{"compound": "CsKTl₂F₆", "space_group": "F-43m", "method": "PET-OMAD-S (machine-learned potential)", "V/N [Å3/atom]": 21.3}
{"compound": "Bi₆Te₅Se", "space_group": "P3m1", "method": "SevenNet-l3i5 (machine-learned potential)", "remark": "doubtful: it includes the strain energy of another functional's geometry", "ΔH_f [eV per atom]": -0.21}
{"compound": "BaTlSiH", "space_group": "P3m1", "system": "(11-20) surface, 6.8 Å thick", "method": "HSE06@PBE", "calculated smallest valence-to-conduction band gap at the same k-point [eV]": 0.923}
{"compound": "SiO2", "space_group": "P21", "system": "(100) surface, 13.1 Å film", "method": "HSE06@PBE", "calculated band-gap energy [eV]": 3.57, "expt.": "bulk SiO2 (hexagonal, P3121): band gap = 8.9 eV (direct)"}
{"compound": "W6C5", "space_group": "C2/m", "system": "(010) surface, 9.1 Å film", "method": "DFT-PBE", "WF [eV]": 4.72}
{"compound": "PtPdSi₂", "space_group": "P2₁/m", "system": "(010) surface, 5.3 Å thick", "method": "DFT-PBE", "mean nearest-neighbour distance [Å]": 2.405, "film thickness t from the outermost nuclear positions [Å]": 3.393, "minimum interatomic distance [Å]": 2.384}
{"compound": "InGaPAs", "space_group": "P3m1", "system": "(11-20) surface, 8.3 Å thick", "method": "r2SCAN+D3(BJ)", "electron affinity (EA) [eV]": 3.79}
{"compound": "SbOBr", "space_group": "P4/nmm", "method": "PBE+D3(BJ)", "frequency of the highest optical mode at Γ in the computed cell [1/cm]": 465.8}
{"compound": "InBTeF4", "space_group": "F-43m", "method": "PET-MAD-S 1.6 (machine-learned potential)", "V/N [Å3/atom]": 15.3}
{"compound": "Mo2SSe3", "space_group": "P3m1", "system": "neutral S-on-Mo antisite (next to 3 S and 3 Se), under -1% of biaxial strain in the (0001) plane, 24-atom cell, from the pure elements", "method": "PBE+D3(BJ)", "ΔE_f [eV]": 5.63}
{"compound": "Al₄SbAs₃", "space_group": "P-43m", "system": "Se dopant on a Sb site, sublattice concentration 1/4", "method": "LDA (VWN)", "remark": "doubtful", "total spin moment m_s of the cell [μ_B]": 0.017, "max. atomic spin moment m_s [μ_B]": 0.000}
{"compound": "Fe₂AlB₂", "space_group": "Cmmm", "system": "(100) surface, 4.3 Å thick", "method": "DFT-PBEsol", "surface formation energy [J/m2]": 3.32}
{"compound": "Sn4S5Se3", "space_group": "P1", "method": "PBE+D3(BJ)", "cell parameter a [Å]": 3.733, "lattice constant b [Å]": 6.453, "cell length c [Å]": 12.42}
{"compound": "gamma-Y2Si2O7", "space_group": "P21/c", "system": "(010) surface, 10.8 Å film", "method": "DFT (LDA)", "electron affinity (EA) [eV]": 2.70}
{"compound": "AgGaSbCl", "space_group": "R3m", "method": "SevenNet-0 (machine-learned potential)", "V/N [Å3/atom]": 29.0}
{"compound": "RuRhAl₂", "system": "slab cut parallel to the (110) plane, approx. thickness 10 Å, Ge instead of the outermost Al", "method": "vdW-DF-cx", "calculated band-gap energy [eV]": 0.00}